BaLa2PdPt2 (Cmcm) was studied in r²SCAN+rVV10, where its net magnetic moment μ equals 0.0 μ_B/atom.
Within DFT-r2SCAN, trigonal RbHf6Ti9C12O6 (P-31m) is found to have a net magnetic moment μ of 0.0 μ_B/atom.
Within DFT-r2SCAN, monoclinic Sr9Lu2Bi2Se9 (C2/m) is found to have a net magnetic moment μ of 0.0 μ_B/atom.
triclinic Ag15Cu8Cd(PO4)8 (P1) was studied in DFT-r2SCAN, where its net magnetic moment μ equals 0.0 μ_B/atom.
Within DFT-r2SCAN, post-spinel NaV2O4 is found to have a net magnetic moment μ of 0.4 μ_B/atom.
orthorhombic NiPtPb3 (Pnma) was studied in DFT-r2SCAN, where its net magnetic moment μ equals 0.0 μ_B/atom.
orthorhombic BaVO3Br (Pnma) was studied in DFT-r2SCAN, where its net magnetic moment μ equals 0.0 μ_B/atom.
tetragonal SnAsBr (I4_1/a) was studied in r²SCAN+rVV10, where its net magnetic moment μ equals 0.0 μ_B/atom.
Within DFT-HSE06, cubic ordered In0.75Al1.25O3 (Ia-3d) is found to have a net magnetic moment μ of 0.0 μ_B/atom.
orthorhombic K2CuP (Cmcm) was studied in r²SCAN+rVV10, where its net magnetic moment μ equals 0.0 μ_B/atom.
orthorhombic La2ThScNi4 (Pmm2) was studied in DFT-r2SCAN, where its net magnetic moment μ equals 0.0 μ_B/atom.
Within DFT-r2SCAN, SrLaCuTiO6 (P2/c) is found to have a net magnetic moment μ of 0.0 μ_B/atom.